compound  symmetry  case  method  remark  result
LaNiGa  P6₃/mmc  neutral nickel monovacancy (VNi), supercell size: 24 atoms  PBEsol  -  density of states within about 0.4 eV of the Fermi energy 0.976 states/eV per atom
TiV₂Cr  P4/mmm  neutral chromium on the titanium site (Cr_Ti), 32-atom supercell, referenced to the pure elements  HSE06  doubtful: it includes the strain energy of another functional's geometry  formation energy E_f 1.37 eV
tripotassium hydrogen diselenate  C2/m  -  HSE06  -  calculated band-gap energy 5.99 eV
In6P4SbAs  Pm  -  HSE06  -  calculated band-gap energy 0.59 eV